{"formula": "B-Ta2O5", "sg": "C2/c", "case": "Mn substituting for Ta, 1 in 8", "measured": "undoped Ta2O5 (phase not stated): band gap 3.9 eV", "xc": "HSE06", "remark": "doubtful", "calculated widest gap near the Fermi level [eV]": 1.857}